Computed values

When PaTe2I2 (No. 12) is calculated with HSE06, the theoretical band gap is 1.15 eV. We ran HSE06 on Zn3SrSb3 (No. 148) and found that its theoretical band gap is 0.00 eV.